{"formula": "Ag2GeS3", "sg": "Cmc21", "xc": "r2SCAN+rVV10", "formation energy from the elements [eV per atom]": -0.28, "experimental value": "formation enthalpy -198 kJ/mol (298 K, EMF)"}
{"formula": "rutile MnF2", "xc": "PBE", "formation energy from the elements [eV per atom]": -2.33, "experimental value": "formation enthalpy -803 kJ/mol (298 K)"}